Computed values

PBEsol ΔSCF on r2SCAN+rVV10 geometries predicts that a surface Hf atom (bonded to 6 O, and to Cl of the adsorbate; 1.6 Å below the adsorbate-free surface's top heavy atom) beside intact adsorbed MoO2Cl2 on hydroxylated monoclinic HfO2(-111), with 2.3 terminal OH and 2.3 bridging OH per nm² (coverage 0.76 per nm²) (remark: its lab check passed, but had no case like this; its calibration, in a metal, may not carry over; less sure for a transition metal in a compound) has a Hf 4f7/2 binding energy (referenced to the vacuum level of the adsorbate-free surface, calibrated to one measured line) of 21.13 eV.